Formula, Symmetry, Functional, Result
Ba2GeMoO6, "P4/mmm, no. 123", MACE-MPA-0 (machine-learned potential), Voigt–Reuss–Hill shear modulus 73.78 GPa; Hill-averaged Young's modulus 187.3 GPa; single-crystal elastic constant C11 205.5 GPa; single-crystal elastic constant C12 94.17 GPa; single-crystal elastic constant C13 94.59 GPa; single-crystal elastic constant C33 241.5 GPa
TiMoN, "Pmn2_1, no. 31", PET-OMAD-S (machine-learned potential), Voigt–Reuss–Hill shear modulus 120.6 GPa; Hill-averaged Young's modulus 310.1 GPa